Simulation summary

Ru (#194), ordered alloy with Sc substituting for 1 of 16 Ru atoms, charge-neutral Ru$_{15}$Sc cell with P$\bar{6}$m2 symmetry, under [0001] uniaxial tensile stress, remaining stresses zero
functional: r2SCAN
remark: run without spin, though a magnetic state lies lower at the highest stress
volume change (at 1% tensile strain): 0.5 %
volume change (at 2.5% tensile strain): 1.3 %
volume change (at 5% tensile strain): 2.8 %
volume change (at 7.5% tensile strain): 4.3 %
volume change (at 10% tensile strain): 5.8 %
volume change (at 12.5% tensile strain): 7.2 %

amorphous 3:1:1 indium-gallium-zinc oxide, 11 O atoms (those within 4 Å of the defect) at an O vacancy holding one H (charge +1; as H on metal; the missing O was bonded to 2 In, 1 Ga and 1 Zn; nearest metals Ga at 1.7 Å, In at 2.2 Å, In at 2.3 Å, Zn at 2.7 Å and Ga at 3.2 Å)
functional: r2SCAN
remark: not checked against measurements; a learned potential made the glass; includes a lasting rearrangement of the glass; without the cell's charged background, about 0.2 eV higher per unit of positive charge
mean initial-state O 1s binding-energy shift (relative to the same atoms without the defect): -0.04 eV

quartz-type GeO$_2$, $\mathrm{Al_{Ge}}$, charge 0, spin 1/2, about C1 symmetry, nucleus: Ge with 4 O at 1.73 to 1.75 Å, 3.71 Å from the atom with the most spin
functional: PBEsol on HSE06 geometries
remark: HSE06, which gave the structure, may spread the hole too far
quadrupole coupling eQVzz/h of ⁷³Ge: -11.9 MHz
net spin on the atom (in its Voronoi cell): 0.000 electrons

AlN, $\mathrm{Zr_{Al}}$–$\mathrm{Zn_{Al}}$ pair, lowest formation energy configuration for each q
functional: HSE06
remark: not checked against measurements
lowest principal value of the elastic dipole (positive if it expands the crystal) (charge -1, Fermi level at the valence band top): 5.0 eV
middle principal value of the elastic dipole (positive if it expands the crystal) (charge -1, Fermi level at the valence band top): 24.2 eV
highest principal value of the elastic dipole (positive if it expands the crystal) (charge -1, Fermi level at the valence band top): 25.9 eV

GaAs, $\mathrm{V_{As}}$–$\mathrm{Si_{As}}$ pair, net magnetization 1 μB (q = +1), 0 μB (q = 0)
functional: r2SCAN
remark: one charge is never the lowest (negative U); one vibration describes it poorly; one charge would lose its carrier to a band; such barriers missed their lab check, and real ones can be far lower
classical capture barrier from the configuration-coordinate curves (electron capture at charge +1): 0.47 eV
classical capture barrier from the configuration-coordinate curves (hole capture at charge 0): 0.23 eV

bare (0001)-oriented slab of hexagonal La$_2$O$_3$, C atom (in C2H5S; bonded to 3 H and C) of reacted EtSH (split into C2H5S (on La) and H (on O)), adsorbed at an areal density of 0.83/nm²
functional: r²SCAN+rVV10
remark: other products may be lower
bond length C-H: 1.09 Å
bond length C-C: 1.52 Å
height above the adsorbate-free surface's top heavy atom: 3.8 Å

Ge dangling bond (backed by two O and one Ge) with added OH near the interface of GeO2 on Ge(001) (model 2), 1.2 angstroms inside the GeO$_2$ (amorphous) from interface 1
functional: HISS
remark: one site in one model; shallow levels aren't counted; a lower structure may be missing
stable charge across the gap of Ge: 0.00 e

cubic InAs (#216), stretched along [111] with all other stress components relaxed to a constant 8 GPa hydrostatic pressure, stress and strain in excess of their hydrostatic values
functional: r2SCAN
lowest phonon frequency (over a small supercell's wavevectors without the translations, negative if imaginary, at 20% tensile strain): 0.95 THz

pristine GaN(10$\bar{1}$0), band of the antisymmetric deformation of CH3 bonded to N (mixed with the umbrella of CH3 bonded to N; the lower in wavenumber of 2 such; 2 modes per cell) at the reacting site after the step SiMe3(NMe2) → SiMe3* + NMe2*, 1.0 nm² per periodic cell
functional: PBEsol
remark: the product may have lower forms
harmonic wavenumber (intensity-weighted mean): 1362 cm-1

amorphous SiO$_2$ with 4.1 OH/nm², band of the antisymmetric C-H stretch of CH3 bonded to N (mixed with the symmetric C-H stretch of CH3 bonded to C; the lower in wavenumber of 2 such; one mode per cell) at the reacting site after the step O-H* + (O)2Hf(NEtMe)2* → (O)3Hf(NEtMe)* + HNEtMe (earlier: Hf(NEtMe)4 binds at O-H and loses NEtMe as HNEtMe, then the grafted group loses NEtMe as HNEtMe to another O-H), 1.5 nm² per periodic cell
functional: PBEsol
remark: such values missed their lab check in r2SCAN+rVV10; one small patch, and a learned potential made the glass; the product may have lower forms
harmonic wavenumber: 2954 cm-1

gas-phase proton-transfer reaction W(NH$_2$)$_2$Cl$_4$ + NH$_3$ → W(NH$_2$)$_3$Cl$_3$ + HCl
functional: ωB97X-D3(BJ)
W-Cl distance (reacting bond in the first reactant): 2.31 Å
W-Cl Mayer bond order (reacting bond in the first reactant): 1.06
Hirshfeld charge on the W in the first reactant: 0.60 e
H-N distance (reacting bond in the second reactant): 1.01 Å
H-N Mayer bond order (reacting bond in the second reactant): 1.00

Cu (Fm-3m), solute Pd on the (111) surface, unreconstructed, with the B step (close-packed, with a triangular microfacet), on the vicinal (332) surface with terraces 11.7 Å wide, one Pd per 7.6 Å of step, relative to Pd in place of a top-layer Cu atom in the terrace's middle
functional: RPBE on rescaled PBEsol geometries
remark: not checked against measurements
site energy (in place of a step-edge Cu atom): 0.04 eV
site energy (in place of a top-layer Cu atom at the step's foot): 0.02 eV
site energy (attached to the step as an adatom, with the extra Cu atom at the bulk's energy): 0.43 eV
site energy (as an adatom on the terrace, with the extra Cu atom at the bulk's energy): 1.08 eV

Ti3SiC2 (P63/mmc), Bi migration by the vacancy mechanism, on Si's site, paired with a vacancy of Si
functional: PBEsol on r²SCAN geometries
remark: not checked against measurements; activation energies built on it missed their lab check
migration barrier (within the (001) plane): 0.84 eV
top of the highest hop in which the guest moves (above the lowest guest-vacancy pair): 0.84 eV

gas-phase metathesis reaction Zr(N(CH$_3$)$_2$)4 + Al(CH$_3$)$_3$ ⟶ Zr(N(CH$_3$)$_2$)3(CH$_3$) + Al(N(CH$_3$)$_2$)(CH$_3$)$_2$
functional: ωB97M-V//ωB97X-D3(BJ)
remark: not checked against measurements
reaction enthalpy at 298 K: 3.7 kJ/mol
Gibbs energy of reaction at 100 °C and 1 bar: 5.6 kJ/mol
Gibbs energy of reaction at 200 °C and 1 bar: 4.9 kJ/mol
Gibbs energy of reaction at 300 °C and 1 bar: 4.0 kJ/mol
Gibbs energy of reaction at 400 °C and 1 bar: 3.0 kJ/mol

hydroxylated rutile SnO2(110), with 4.7 terminal OH and 4.7 bridging OH per nm², surface O atom (bonded to 2 Sn, and to Sn of the adsorbate; 0.7 Å below the adsorbate-free surface's top heavy atom) beside the adsorbed product of the step O-H* + O-Sn(NMe2)3* → (O)2Sn(NMe2)2* + HNMe2 (earlier: Sn(NMe2)4 binds at O-H and loses NMe2 as HNMe2), coverage 0.78 per nm²
functional: r²SCAN on r²SCAN+rVV10 geometries
remark: the product may have lower forms
Bader charge of O (ground state): -1.29 e
Bader charge of O (with the core hole, counting its charge): -0.80 e

short-circuited bottom SrRuO$_3$(001) (SrO-terminated) / tetragonal P4mm BaTiO$_3$(001) / top Au(001) capacitor, N = 17 cation planes, TiO$_2$ termination, cubic-perovskite SrRuO$_3$ and fcc Au strained into registry with the film, abrupt monodomain model, P down obtained spontaneously from P up
functional: r²SCAN+rVV10
remark: the same calculation in HSE06 missed its lab check; sensitive to the k-mesh; a band edge is near the Fermi level in r2SCAN+rVV10, so carriers may spill into the film
electron barrier (interface that the polarization points away from): 0.17 eV
electron barrier (interface that the polarization points toward): 0.16 eV
hole barrier (interface that the polarization points away from): 2.05 eV
hole barrier (interface that the polarization points toward): 2.07 eV